{"formula": "gaseous [In(SiH3)3]2", "xc": "PBE0-D3(BJ)", "shortest In-Si distance (centre to ligand) [Å]": 2.566, "longest In-Si distance (centre to ligand) [Å]": 2.851, "intrinsic atomic orbital charge on the central In [e]": 0.04, "Bader charge on the central In [e]": 0.33, "distance between the two central atoms [Å]": 2.958}